Formula, Case, Theory, Remark, Principal ¹¹⁹Sn hyperfine coupling constant of smallest magnitude [MHz], Principal ¹¹⁹Sn hyperfine coupling constant of intermediate magnitude [MHz], Principal ¹¹⁹Sn hyperfine coupling constant of largest magnitude [MHz]
cassiterite (tin dioxide), "interstitial oxygen, charge +1, spin 1/2, about C1 symmetry, nucleus: Sn with 6 O at 1.96 to 2.10 Å, 2.09 Å from the atom with the most spin", HSE06, the isotropic part lacks core polarization, 34.4, 42.9, 44.2